Q: What does DFT-PBEsol give for Rh2Cu3 (R-3m)?
A: The atomic volume is 13 Å3/atom.

Q: What does DFT-PBEsol give for CaZn7O8 (P3m1)?
A: The lowest optical phonon frequency at Γ (imaginary shown as negative) is 82.37 cm-1.